| compound | system | method | remark | enthalpy change from the free reactants at 298 K [kJ mol⁻¹] |
|---|---|---|---|---|
| intermediate in the gas-phase exchange of ligands between TaF5 and TiCl4 to give TaClF4 and TiCl3F | on the singlet surface, new bonds made with the old ones still present | PW6B95-D3(BJ)//ωB97X-D3(BJ) | not checked against measurements | -56.2 |
| reactant complex of the gas-phase reaction CH3C(O)OH + Si(NH2)4 → NH3 + Si(NH2)3(OC(O)(CH3)) | singlet; second reactant: a molecular model of an amino group; surface modeled: silicon nitride | PBE0-D3(BJ)//ωB97X-D3(BJ) | not checked against measurements | -51.4 |
| reactant complex (RC) of the oxidative addition Pt(CH3)2(g) + SiH2Cl2(g) → PtH(SiHCl2)(CH3)2(g) | total electron spin 0 | ωB97M-V//ωB97X-D3(BJ) | not checked against measurements | -70.5 |
| reactant complex of the gas-phase reaction Ru(C2H5)Cp(CO)2 + C6H5OH → Ru(OC6H5)(C2H5)(CO)2 + CpH | singlet; second reactant: a molecular model of a phenolic hydroxyl; surface modeled: an oxidised carbon mask, or a resist | PBE0-D3(BJ)//ωB97X-D3(BJ) | not checked against measurements | -29.2 |
| product-side complex on the gas-phase ligand-exchange pathway from IrF6 + SiH2Cl2 to IrHF5 + SiHCl2F | on the quartet potential energy surface | r2SCAN-D4//ωB97X-D3(BJ) | not checked against measurements; strong spin-orbit coupling is left out | -146.1 |
| intermediate (IM) formed from SiH2Cl2 and SiH2 en route to the insertion product SiH3SiHCl2 in the gas phase | on the singlet surface but off the reaction path, with the old bonds as well as the new | PBE0-D3(BJ)//ωB97X-D3(BJ) | not checked against measurements | -102.4 |
| product complex of the gas-phase protolysis Rh(C2H4)2(acac) + HCl → Rh(C2H4)2Cl + Hacac | singlet; Hacac: acetylacetone (enol), acac: acetylacetonate | ωB97M-V//ωB97X-D3(BJ) | not checked against measurements | -41.1 |
| intermediate in the gas-phase exchange of ligands between RhCl3 and Al(C2H5)3 to give Rh(C2H5)Cl2 and Al(C2H5)2Cl | on the singlet surface, new bonds made with the old ones still present | r2SCAN-D4//ωB97X-D3(BJ) | not checked against measurements; a ground state's spin is unsure | -309.8 |
| reactant complex of the gas-phase oxidative addition Ru(acac)2(CO) + HCl → RuH(acac)2Cl(CO) | singlet; acac: acetylacetonate | PW6B95-D3(BJ)//ωB97X-D3(BJ) | not checked against measurements | -33.7 |
| RhH(CO)4···SiH2 reactant complex on the gas-phase insertion pathway to Rh(SiH3)(CO)4 | total electron spin 0 | PW6B95-D3(BJ)//ωB97X-D3(BJ) | not checked against measurements | -70.8 |
| product-side complex in the gas-phase protolytic ligand exchange IrCl(CO)3 + CH3OH → Ir(CH3O)(CO)3 + HCl | total electron spin 0 | PW6B95-D3(BJ)//ωB97X-D3(BJ) | not checked against measurements | 54.5 |
| the product complex of the gas-phase abstraction MoOCl3 + CH3 → MoOCl2 + CH3Cl | triplet | ωB97M-V//ωB97X-D3(BJ) | not checked against measurements | -83.8 |